DFT results

a-InGaZnO (In:Ga:Zn = 1:4:1), O atom (bonded to 1 In and 2 Ga; 2.52 Å from the defect) (the higher in coupling of 2 such) at an O vacancy holding one H (charge -1; as H on metal; the missing O was bonded to 1 In and 2 Ga; nearest metals Ga at 1.8 Å, Ga at 2.0 Å, In at 2.5 Å, Zn at 3.3 Å and Ga at 3.4 Å) by LAK on r2SCAN geometries (remark: such values missed their lab check; a learned potential made the glass; it may ionize in a larger cell; metals trap two of the electrons, and in HSE06 such forms are almost never as stable as charge +1) => ¹⁷O QCC (C_Q) 4.70 MHz
amorphous In-Ga-Zn oxide (In:Ga:Zn = 4:1:1), O atom (bonded to 3 In; to 4 In without the defect; 2.84 Å from the defect) at an O vacancy (charge +2; the missing O was bonded to 2 In and 1 Ga; nearest metals Ga at 2.2 Å, In at 2.3 Å, In at 2.4 Å, Zn at 3.0 Å and In at 3.0 Å) by HSE06 on r2SCAN geometries (remark: such values missed their lab check; a learned potential made the glass; includes a lasting rearrangement of the glass) => ¹⁷O QCC (C_Q) 5.99 MHz
amorphous In-Ga oxide (In:Ga = 3:1), O atom (bonded to 2 In and 1 Ga at 1.82 to 2.15 Å), defect-free, quenched sample 6 by r²SCAN (remark: such values missed their lab check; a learned potential made the glass) => ¹⁷O QCC (C_Q) 5.48 MHz, EFG tensor asymmetry 0.46
a-In-Zn-O (cation ratio In:Zn = 5:1), O atom (bonded to 2 In and 2 Zn at 1.91 to 2.34 Å), defect-free, quenched sample 5 by HSE06 on r2SCAN geometries (remark: such values missed their lab check; a learned potential made the glass) => ¹⁷O QCC (C_Q) 1.18 MHz
a-In-Zn-O (cation ratio In:Zn = 1:3), O atom (bonded to 3 In and 1 Zn at 1.98 to 2.26 Å), defect-free, quenched sample 7 by r²SCAN (remark: such values missed their lab check; a learned potential made the glass; the sign means little, as η is near 1) => ¹⁷O QCC (C_Q) 2.27 MHz, EFG tensor asymmetry 0.92
a-InGaZnO (In:Ga:Zn = 2:1:3), O atom (bonded to 1 Ga and 2 Zn; 1.83 Å from the defect) at interstitial H (charge +1; as a hydroxyl; nearest metals Zn at 2.3 Å, Zn at 2.5 Å, Zn at 2.5 Å, Zn at 2.6 Å and Ga at 2.8 Å) by HSE06 on r2SCAN geometries (remark: such values missed their lab check; a learned potential made the glass) => ¹⁷O QCC (C_Q) 4.76 MHz
amorphous Ga-Zn oxide (Ga:Zn = 1:2), O atom (bonded to 1 Ga and 2 Zn; 3.85 Å from the defect) at an O vacancy (charge +2; the missing O was bonded to 1 Ga and 3 Zn; nearest metals Zn at 2.3 Å, Zn at 2.8 Å, Zn at 3.3 Å, Zn at 3.3 Å and Zn at 3.6 Å) by HSE06 on r2SCAN geometries (remark: such values missed their lab check; a learned potential made the glass; includes a lasting rearrangement of the glass) => ¹⁷O QCC (C_Q) 5.49 MHz
amorphous In-Ga-Zn oxide (In:Ga:Zn = 2:3:1), O atom (bonded to 2 In and 2 Ga; 3.72 Å from the defect) at an O vacancy (charge 0; the missing O was bonded to 1 In and 2 Ga; nearest metals Ga at 1.6 Å, Ga at 1.6 Å, In at 2.3 Å, Ga at 3.5 Å and Ga at 3.8 Å) by HSE06 on r2SCAN geometries (remark: such values missed their lab check; a learned potential made the glass) => ¹⁷O QCC (C_Q) 2.81 MHz
a-In-Ga-O (cation ratio In:Ga = 1:2), O atom (of a hydroxyl; neighbours Ga at 2.00 Å (which has 5 O), Ga at 2.14 Å (6 O), In at 2.32 Å (5 O); H at 0.987 Å; 0.99 Å from the defect) at interstitial H (charge -1; as a hydroxyl; nearest metals Ga at 2.5 Å, Ga at 2.5 Å, Ga at 2.5 Å, Ga at 2.6 Å and In at 2.8 Å) by LAK on r2SCAN geometries (remark: such values missed their lab check; a learned potential made the glass; metals trap two of the electrons, and in HSE06 such forms are almost never as stable as charge +1; includes a lasting rearrangement of the glass) => ¹⁷O QCC (C_Q) -4.33 MHz, EFG tensor asymmetry 0.47
a-In-Zn-O (cation ratio In:Zn = 2:1), O atom (bonded to 3 In; 3.02 Å from the defect) at interstitial H (charge -1; as a hydroxyl; nearest metals In at 2.4 Å, In at 2.7 Å, In at 2.7 Å, In at 3.3 Å and In at 3.4 Å) by r²SCAN (remark: such values missed their lab check; a learned potential made the glass; it may ionize in a larger cell; metals trap two of the electrons, and in HSE06 such forms are almost never as stable as charge +1) => ¹⁷O QCC (C_Q) -2.02 MHz, EFG tensor asymmetry 0.68
a-InGaZnO (In:Ga:Zn = 3:2:1), O atom (bonded to 3 In and 1 Ga; 3.66 Å from the defect) at an O vacancy (charge +2; the missing O was bonded to 2 In, 1 Ga and 1 Zn; nearest metals In at 2.5 Å, Zn at 2.5 Å, In at 2.6 Å, Ga at 3.1 Å and Ga at 3.1 Å) by r²SCAN (remark: such values missed their lab check; a learned potential made the glass) => ¹⁷O QCC (C_Q) -1.88 MHz, EFG tensor asymmetry 0.60
a-In-Zn-O (cation ratio In:Zn = 1:1), O atom (bonded to 2 In and 2 Zn; 3.96 Å from the defect) at interstitial H (charge +1; as a hydroxyl; nearest metals Zn at 2.3 Å, Zn at 2.3 Å, Zn at 2.6 Å, Zn at 2.9 Å and In at 3.0 Å) by LAK on r2SCAN geometries (remark: such values missed their lab check; a learned potential made the glass) => ¹⁷O QCC (C_Q) 2.51 MHz